Computed values

Calculations on the (1 0 1) facet of RuSn$_2$ (space group I4/mcm) (slab thickness = 6.4 Å) with PET-OMat-S (machine-learned potential) yield a surface energy per unit area of 0.9 J/m².
Calculations on the (110) surface of chalcopyrite CuInSe2 (space group I-42d) (4.2 Å film) with PBE+D3 (remark: doubtful: it includes the strain energy of another functional's geometry) yield a surface energy per unit area of 0.6 J/m².
Calculations on the (10$\bar{1}$0) facet of K$_5$AuSb$_2$ (space group R$\bar{3}$m) (slab thickness = 6.9 Å) with PBE yield a surface energy per unit area of 0.3 J/m².
Calculations on the (1 0 0) facet of stishovite (silica) (slab thickness = 10.5 Å) with LDA (remark: doubtful: it includes the strain energy of another functional's geometry) yield a surface energy per unit area of 1.8 J/m². In the lab, SiO2 (amorphous, fused silica) shows a mean surface energy of 0.3 J/m² (approximate, solid-vapour).
Calculations on the (11$\bar{2}$0) facet of NaLuS$_2$ (sodium lutetium sulfide) (space group R$\bar{3}$m) (slab thickness = 7.6 Å) with r2SCAN (remark: doubtful: it includes the strain energy of another functional's geometry) yield a surface energy per unit area of 0.9 J/m².
With PBE, we obtain for the (11$\bar{2}$0) facet of SrIn$_2$P$_2$ (space group P6$_3$/mmc) (slab thickness = 6.2 Å) a surface energy per unit area of 0.8 J/m².
With PBEsol, we obtain for the (10$\bar{1}$0) facet of 2H-aluminum phosphide (slab thickness = 10.0 Å) a surface energy per unit area of 0.9 J/m².
With PET-MAD-S 1.6 (machine-learned potential), we obtain for the (1 0 0) facet of Bi$_2$O$_2$Se (bismuth oxyselenide) (space group I4/mmm) (slab thickness = 7.9 Å) a surface energy per unit area of 0.5 J/m².
Calculations on the (1 1 0) facet of AuCu I (slab thickness = 8.2 Å) with r2SCAN (remark: doubtful: it includes the strain energy of another functional's geometry) yield a surface energy per unit area of 1.3 J/m².
Calculations on the (1 0 0) facet of rutile vanadium dioxide (slab thickness = 6.8 Å) with PBEsol yield a surface energy per unit area of 0.8 J/m².
With r2SCAN, we obtain for the (100) surface of TaW (space group Cmmm) (14.4 Å film) a surface energy per unit area of 3.7 J/m².
Calculations on the (1 0 0) facet of ScVSi$_2$ (space group Pmn2$_1$) (slab thickness = 5.4 Å) with PBE yield a surface energy per unit area of 1.6 J/m².
Calculations on the (0 1 0) facet of orthorhombic magnesium silicon nitride (space group Pna2$_1$) (slab thickness = 12.9 Å) with PET-OMat-S (machine-learned potential) yield a surface energy per unit area of 1.9 J/m².
Calculations on the (11$\bar{2}$0) facet of ilmenite cadmium metastannate (slab thickness = 8.2 Å) with PET-OMAD-S (machine-learned potential) yield a surface energy per unit area of 1.1 J/m².
With r2SCAN, we obtain for the (1 0 1) facet of CuO (cupric oxide) (space group P4$_2$/mmc) (slab thickness = 7.7 Å) (remark: doubtful: it includes the strain energy of another functional's geometry) a surface energy per unit area of 0.9 J/m².
Calculations on the (1 1 0) facet of zinc blende ZnTe (slab thickness = 13.1 Å) with PBEsol (remark: doubtful: it includes the strain energy of another functional's geometry) yield a surface energy per unit area of 0.4 J/m². In the lab, it shows a surface energy of 0.56 J/m² ((110) face, fracture energy, fracture experiments).
Calculations on the (1 0 0) facet of ZrO$_2$ (zirconia) (space group P4$_2$/nmc) (slab thickness = 7.2 Å) with RPBE (remark: doubtful: it includes the strain energy of another functional's geometry) yield a surface energy per unit area of 0.9 J/m². In the lab, ZrO2 (tetragonal, P42/nmc) shows a mean surface energy of 0.9 J/m² (nanostructure, surface enthalpy, nanocrystalline samples, area from XRD crystallite size, oxide melt solution calorimetry).
Calculations on the (11$\bar{2}$0) facet of ordered InP$_{0.5}$As$_{0.5}$ (space group P3m1) (slab thickness = 8.4 Å) with optB88-vdW yield a surface energy per unit area of 0.6 J/m².
Calculations on the (1 0 0) facet of ordered InSe$_{0.5}$S$_{0.5}$ (space group Pmn2$_1$) (slab thickness = 6.1 Å) with PET-OMat-S (machine-learned potential) yield a surface energy per unit area of 0.5 J/m².
With LDA, we obtain for the (110) surface of CsCl-type LiHg (space group Pm-3m) (11.5 Å film) a surface energy per unit area of 0.7 J/m².
Calculations on the (1 0 0) facet of BaNi$_2$AsP (space group I4mm) (slab thickness = 4.0 Å) with PBEsol yield a surface energy per unit area of 0.8 J/m².
With r2SCAN, we obtain for the (0 0 1) facet of AgCu$_6$ (space group C2/m) (slab thickness = 11.5 Å) a surface energy per unit area of 1.9 J/m².
With PBEsol, we obtain for the (1 0 0) facet of ZrCuSiAs (space group P4/nmm) (slab thickness = 3.6 Å) a surface energy per unit area of 1.7 J/m².
With LDA, we obtain for the (1 0 0) facet of CoAuPb$_4$ (space group I422) (slab thickness = 6.9 Å) a surface energy per unit area of 0.5 J/m².